{"formula": "(001)-oriented orthorhombic thallium nickelate surface", "sg": "#62", "case": "7.8 Å film", "xc": "r2SCAN", "mean density of states in a window of roughly ±0.2 eV centred on E_F [states/eV per atom]": 0.141, "degree of spin polarisation around E_F [%]": 81.85, "maximum site-projected spin moment [μB]": 1.017}
{"formula": "Pd₆Zn₂B", "case": "(111)-oriented slab, about 9 Å thick (on the ordered crystal's own axes)", "xc": "r2SCAN", "remark": "doubtful", "mean density of states in a window of roughly ±0.2 eV centred on E_F [states/eV per atom]": 0.246}
{"formula": "(110)-oriented cubic NbMo surface", "sg": "#221", "case": "9.0 Å film", "xc": "r2SCAN", "mean density of states in a window of roughly ±0.2 eV centred on E_F [states/eV per atom]": 0.825}
{"formula": "Ca₂Pd₂Cu", "case": "(100)-oriented slab, about 7 Å thick (on the ordered crystal's own axes), with Ba for the outermost Ca", "xc": "r2SCAN", "mean density of states in a window of roughly ±0.2 eV centred on E_F [states/eV per atom]": 0.370}
{"formula": "(110)-oriented tetragonal Zr₅Ru₄Ni surface", "sg": "#123", "case": "4.5 Å film", "xc": "r2SCAN+rVV10", "remark": "doubtful", "mean density of states in a window of roughly ±0.2 eV centred on E_F [states/eV per atom]": 0.623}
{"formula": "(100)-oriented tetragonal Pt₅Cu₄ surface", "sg": "#139", "case": "12.1 Å film", "xc": "r2SCAN", "mean density of states in a window of roughly ±0.2 eV centred on E_F [states/eV per atom]": 0.915}
{"formula": "V₄Mo", "case": "(0001)-oriented slab, about 9 Å thick ({111} on the underlying cubic axes), with Ti for the outermost V", "xc": "PBEsol", "mean density of states in a window of roughly ±0.2 eV centred on E_F [states/eV per atom]": 1.440, "degree of spin polarisation around E_F [%]": 7.25, "maximum site-projected spin moment [μB]": 0.557}
{"formula": "(101)-oriented tetragonal Ru₂CoAl₂ surface", "sg": "#139", "case": "9.0 Å film", "xc": "HSE06", "mean density of states in a window of roughly ±0.2 eV centred on E_F [states/eV per atom]": 0.337, "degree of spin polarisation around E_F [%]": 11.51, "maximum site-projected spin moment [μB]": 2.496}
{"formula": "(101̄1)-oriented trigonal NiCu₂ surface", "sg": "#164", "case": "10.2 Å film", "xc": "PBEsol", "mean density of states in a window of roughly ±0.2 eV centred on E_F [states/eV per atom]": 0.692}
{"formula": "Ta2VC2", "sg": "R-3m", "case": "(11-20) surface, 6.1 Å film", "xc": "r2SCAN", "mean density of states in a window of roughly ±0.2 eV centred on E_F [states/eV per atom]": 0.696}
{"formula": "(112̄0)-oriented trigonal Sc₂O surface", "sg": "#164", "case": "8.0 Å film", "xc": "vdW-DF3-opt1", "mean density of states in a window of roughly ±0.2 eV centred on E_F [states/eV per atom]": 1.076}
{"formula": "(110)-oriented tetragonal TiTa₄W₅ surface", "sg": "#123", "case": "4.5 Å film", "xc": "HSE06", "remark": "doubtful", "mean density of states in a window of roughly ±0.2 eV centred on E_F [states/eV per atom]": 1.068}
{"formula": "(100)-oriented tetragonal VPt₇ surface", "sg": "#139", "case": "5.8 Å film", "xc": "PBEsol", "mean density of states in a window of roughly ±0.2 eV centred on E_F [states/eV per atom]": 1.157, "degree of spin polarisation around E_F [%]": 12.52, "maximum site-projected spin moment [μB]": 0.559}
{"formula": "(100)-oriented monoclinic AuCu₂In₄ surface", "sg": "#12", "case": "10.7 Å film", "xc": "LDA", "remark": "doubtful", "mean density of states in a window of roughly ±0.2 eV centred on E_F [states/eV per atom]": 0.416}
{"formula": "(110)-oriented tetragonal MoPt₂Cu surface", "sg": "#123", "case": "7.8 Å film", "xc": "LDA", "mean density of states in a window of roughly ±0.2 eV centred on E_F [states/eV per atom]": 0.940}
{"formula": "(001)-oriented tetragonal Y₅AuTe₄ surface", "sg": "#87", "case": "12.1 Å film", "xc": "r2SCAN", "remark": "doubtful", "mean density of states in a window of roughly ±0.2 eV centred on E_F [states/eV per atom]": 0.496}
{"formula": "NbAu2", "sg": "Cmcm", "case": "(001) surface, 7.2 Å film", "xc": "LDA", "mean density of states in a window of roughly ±0.2 eV centred on E_F [states/eV per atom]": 0.710}
{"formula": "(101)-oriented rutile tungsten dioxide surface", "sg": "#136", "case": "9.4 Å film", "xc": "r2SCAN", "mean density of states in a window of roughly ±0.2 eV centred on E_F [states/eV per atom]": 0.149}
{"formula": "(112̄0)-oriented rhombohedral BaSrCuGe surface", "sg": "#160", "case": "6.5 Å film", "xc": "EV93", "mean density of states in a window of roughly ±0.2 eV centred on E_F [states/eV per atom]": 0.635}
{"formula": "monoclinic La₃FeAu", "sg": "#12", "xc": "PBEsol", "mean density of states in a window of roughly ±0.2 eV centred on E_F [states/eV per atom]": 1.072, "degree of spin polarisation around E_F [%]": -1.72, "maximum site-projected spin moment [μB]": 0.789}
{"formula": "(110)-oriented tetragonal Sc₅RuAl₄ surface", "sg": "#123", "case": "7.0 Å film", "xc": "optPBE-vdW", "mean density of states in a window of roughly ±0.2 eV centred on E_F [states/eV per atom]": 0.936}
{"formula": "(001)-oriented orthorhombic SrMgAu surface", "sg": "#62", "case": "17.8 Å film", "xc": "LDA", "mean density of states in a window of roughly ±0.2 eV centred on E_F [states/eV per atom]": 0.544}
{"formula": "(100)-oriented tetragonal Au₃Ag surface", "sg": "#139", "case": "4.1 Å film", "xc": "mBEEF", "mean density of states in a window of roughly ±0.2 eV centred on E_F [states/eV per atom]": 0.289}
{"formula": "UCu2Si2", "sg": "I4/mmm", "case": "(100) surface, 7.8 Å film", "xc": "PBEsol", "remark": "doubtful", "mean density of states in a window of roughly ±0.2 eV centred on E_F [states/eV per atom]": 1.560, "degree of spin polarisation around E_F [%]": 63.94}
{"formula": "Hf₂IrSi₂", "case": "(100)-oriented slab, about 8 Å thick (on the ordered crystal's own axes), with Co for the outermost Ir", "xc": "vdW-DF2", "mean density of states in a window of roughly ±0.2 eV centred on E_F [states/eV per atom]": 0.862, "maximum site-projected spin moment [μB]": 0.003}
{"formula": "hexagonal Hf₆AuAs₂", "sg": "#189", "xc": "PBEsol", "mean density of states in a window of roughly ±0.2 eV centred on E_F [states/eV per atom]": 0.585, "G_H [GPa]": 71.12, "Young's modulus E in the Hill approximation [GPa]": 183.6, "c11 [GPa]": 240.1, "c12 [GPa]": 101.4, "c13 [GPa]": 110.5}
{"formula": "YScSb2", "sg": "Pmmn", "xc": "r2SCAN", "mean density of states in a window of roughly ±0.2 eV centred on E_F [states/eV per atom]": 0.115}
{"formula": "(101̄0)-oriented hexagonal TiV₂ surface", "sg": "#194", "case": "4.3 Å film", "xc": "SOGGA", "mean density of states in a window of roughly ±0.2 eV centred on E_F [states/eV per atom]": 1.514}
{"formula": "La3Zn2Al", "case": "(110) film, about 13 Å thick, with Cd for the outermost Al", "xc": "PBEsol", "mean density of states in a window of roughly ±0.2 eV centred on E_F [states/eV per atom]": 0.793}
{"formula": "(010)-oriented orthorhombic copper germanium telluride surface", "sg": "#44", "case": "18.8 Å film", "xc": "r2SCAN", "mean density of states in a window of roughly ±0.2 eV centred on E_F [states/eV per atom]": 0.157}
{"formula": "Co3Ni", "sg": "Pm-3m", "case": "(111) surface, 8.0 Å film", "xc": "rev-vdW-DF2", "mean density of states in a window of roughly ±0.2 eV centred on E_F [states/eV per atom]": 1.096, "maximum site-projected spin moment [μB]": 1.695}
{"formula": "monoclinic HfTiSiGe", "sg": "#11", "xc": "PBEsol", "mean density of states in a window of roughly ±0.2 eV centred on E_F [states/eV per atom]": 0.376}